compound  symmetry  method  work function [eV]
Au₃Pd₈ (403̄) surface  C2/m  DFT (r2SCAN)  5.20